Computed values

Compound; Space group; Method; Remark; Calculated bandgap energy [eV]
monoclinic NdGd(BO3)2; #11; r2SCAN; 4f levels left out; 4.37
Li5BiO5; C2/m; HSE06; -; 3.04
Pt2CuIn; P4/mmm; r2SCAN; -; 0.00
orthorhombic ordered Ge0.875Si0.125AsSe; #43; r²SCAN+rVV10; -; 1.84
tetragonal CaIn2Bi; #123; r²SCAN+rVV10; -; 0.00
tetragonal AgAlI4; #88; HSE06; -; 3.75
orthorhombic HgMoO4; #31; DD-r²SCANH with spin-orbit coupling; -; 5.26
TaRuSb; F-43m; HSE06; -; 1.30